AlYAg2 (space group Fm-3m) | GGA-PBEsol | formation energy -0.37 eV per atom